Simulation summary

Compound & Space group & System & Method & Remark & Result \\
\hline
Sr$_{2}$PdO$_{3}$ & Immm & -0.75% biaxial strain in the (100) plane & HSE06@PBE & - & calculated band gap 2.0 eV \\
cubic Cs3Sb & Fm-3m & -3% uniaxial strain along [110], other dimensions held & r²SCAN & - & mean electron effective mass 0.29 electron masses \\
KAgNiO2 & Cccm & - & PBE+U & - & volume 16 Å³ per atom \\
MgCd3O4 & Pm-3m & - & r²SCAN & doubtful: it includes the strain energy of another functional's geometry & formation energy -1.6 eV per atom \\
MnCo & R-3m & -1% uniaxial strain along [11-20] & GGA-PBE & doubtful & net magnetic moment 0.3 μB per atom \\
InGaAlP$_{3}$ & P3m1 & - & GGA-PBEsol & - & bulk modulus 78 GPa \\
Na4H3F & Pm-3m & +1% uniaxial strain along [110], other dimensions held & PET-OMat-S (machine-learned potential) & - & energy relative to the unstrained cell 0.253 meV/atom; uniaxial stress, positive in tension 0.579 GPa \\
GaAlP$_{2}$ & P3m1 & -2% uniaxial strain along [11-20] & r²SCAN & - & static dielectric constant 10 \\
Na2Cd3Te4 & P-43m & - & PET-OMat-S (machine-learned potential) & - & shear modulus (Hill average) 6.09 GPa; Young's modulus (Hill average) 16.94 GPa; elastic constant C11 34.30 GPa; elastic constant C12 21.75 GPa; elastic constant C44 5.97 GPa \\
CrMoCN & P-6m2 & at 4 GPa & GGA-PBEsol & - & change in volume -1.058 % \\
PdNiGe$_{2}$ & P2$_{1}$/m & -3% biaxial strain in the (001) plane & GGA-PBEsol & - & calculated band gap 0.0 eV \\
ZrFeP & Pnma & - & GGA-PBE & - & lattice constant a 6.320 Å; lattice constant b 3.755 Å; lattice constant c 7.067 Å \\
K$_{4}$SnTe$_{4}$ & P-43m & - & GGA-PBE & doubtful & hole mass (harmonic mean over directions) 3.759 m_e \\
Cu$_{2}$TeSe & P-6m2 & - & GGA-PBEsol & - & lattice constant a 4.122 Å; lattice constant c 17.87 Å; density 6.322 g/cm³; mean distance to the nearest neighbour 2.439 Å \\
V$_{3}$Nb$_{3}$Si$_{2}$ & R32 & - & r²SCAN & - & density of states within about 0.2 eV of the Fermi level 1.343 states/eV per atom \\
ZrSnSSe$_{3}$ & P3m1 & +2% biaxial strain in the (0001) plane & DFT-LDA & - & volume 24 Å³ per atom \\